Calculated properties

With r²SCAN+rVV10, we obtain for C12H9Cl4NO in P-1 an energy above the ground-state hull of 263 meV per atom, an energy of cohesion of 4.85 eV/atom and a ρ_calc of 1.70 g/cm³.